| formula | symmetry | method | work of adhesion to the GaN(10−10) surface from r2SCAN with the rVV10 van der Waals correction [J/m2] | γ$_{int}$ with GaN(10−10) (r2SCAN+rVV10) [J/m2] | wetting ratio with the (10−10) surface of GaN calculated using r2SCAN with rVV10 nonlocal correlation |
|---|---|---|---|---|---|
| α-MoSi$_2$ | - | r²SCAN+rVV10 | 2.81 | 2.02 | 0.51 |
| Zr$_2$HfN | Cmc2$_1$ | r²SCAN+rVV10 | 4.08 | 0.02 | 1.01 |